* Pt3Cu4 (No. 44): DFT (r2SCAN) shortest Cu–Cu bond length 2.49 angstrom, shortest Pt–Cu distance 2.55 angstrom